Calculated properties

Compound & Space group & Case & Functional & Remark & Result \\
\hline
HfZrO4 (hafnium zirconate) & Pc, monoclinic & substitutional N on the O site adjacent to substitutional Ti on the Hf site, +3 charge state, polar o-phase, Hf and Zr ordered on alternate (001) planes, O site with O–Hf = 2.04–2.13 Å (×2) and O–Zr = 2.17 Å (×1) & r²SCAN & - & mean QTAIM charge q(O) of 3 atoms 3.1 Å from the centre of the defect -1.30 e; mean QTAIM charge q(O) of 2 atoms 3.2 Å from the centre of the defect -1.33 e; Bader charge of one O atom 3.4 Å from the defect center -1.34 e; mean QTAIM charge q(O) of 2 atoms 3.5 Å from the centre of the defect -1.33 e; Bader charge of one O atom 4.8 Å from the defect center -1.32 e \\
hydroxylated hexagonal La2O3(0001), with 10.0 OH per nm² & - & surface O atom (bonded to H and 2 La; 0.1 Å above the adsorbate-free surface's top heavy atom) beside the adsorbed product of the step O-Zr(NEtMe)3* + H2O → O-Zr(NEtMe)2(OH)* + HNEtMe (earlier: Zr(NEtMe)4 binds at O-H and loses NEtMe as HNEtMe), coverage 0.83 per nm² & r2SCAN on r2SCAN+rVV10 geometries & one of several forms of this termination; the surface is metastable, as it has a lower form; the product may have lower forms & Q_Bader of O (ground state) -1.36 e \\
sapphire (aluminum(III) oxide) & - & substitutional Ca on the Al site adjacent to H at an interstitial site, charge 0, atom: O with 1 H at 0.98 Å, 3 Al at 1.91 to 2.14 Å and 1 Ca at 2.37 Å, 1.0 Å from the defect & r²SCAN & - & QTAIM atomic charge of O in the ground state -1.54 e; defect-induced change in the Bader charge on oxygen 0.13 e \\
bare monoclinic HfO2(-111) & - & surface O atom (bonded to 2 Hf, and to Zr of the adsorbate; 0.1 Å above the adsorbate-free surface's top heavy atom) beside intact adsorbed ZrCp(NMe2)3, coverage 0.76 per nm² & r2SCAN on r2SCAN+rVV10 geometries & - & Q_Bader of O (ground state) -1.31 e; final-state partial charge on O from Bader analysis, including the charge of the core hole -0.80 e \\
amorphous SiO2 with 2.1 OSiMe3 and 2.1 OH per nm² & - & O atom (in O3; bonded to 2 O) of reacted O3 (turned into CH3O3 (with CH3 from the slab, on Si)), coverage 0.69 per nm² & r2SCAN on r2SCAN+rVV10 geometries & one small patch, and a learned potential made the glass; the surface is metastable, as it has a lower form; other products may be lower; less sure, as electrons probably drifted into a level that the hole pulls down & final-state partial charge on O from Bader analysis, including the charge of the core hole 0.03 e; change in adsorbate Bader electron population from the ground state to the core-hole state (overestimates electron transfer) 0.40 \\
m-zirconium(IV) oxide & - & substitutional Ca on the Zr site adjacent to substitutional Ti on the Zr site, defect charge of -2 & r²SCAN & - & Bader charge of one O atom 3.1 Å from the defect center -1.30 e; Bader charge of one O atom 3.2 Å from the defect center -1.35 e; Bader charge of one O atom 3.3 Å from the defect center -1.32 e; Bader charge of one O atom 3.6 Å from the defect center -1.34 e; Bader charge of one O atom 3.9 Å from the defect center -1.35 e; Bader charge of one O atom 4.1 Å from the defect center -1.34 e \\